Calculated properties

| Compound | Case | Theory | Wiberg bond index (WBI) for the Si-O bond to the departing group | IAO net charge q(Si) of the central atom [e] | Leaving O atom charge (IAO) [e] |
|---|---|---|---|---|---|
| intermediate in the aqueous cleavage of the Si-O bond of Si(OSiH3)(CH3)2-OSiH3 (a cluster model of a low-k organosilicate) by H3PO4 with H3O⁺ | 3 further explicit waters, etchant at 1 mol/L, its parts already together, associative path; at this point: adduct | ωB97M-V/SMD//B3LYP-D4 | 0.28 | 1.65 | -0.85 |
| second transition structure along the aqueous reaction pathway for F⁻-mediated Si–O scission in SiO$_{2}$ modeled as a Si(OSiH$_{3}$)(OH)$_{2}$-OSiH$_{3}$ cluster | 6 further explicit waters, etchant at 1 mol/L, associative path; at this point: Si-O breaks | ωB97M-V/SMD//B3LYP-D4 | 0.18 | 1.94 | -1.03 |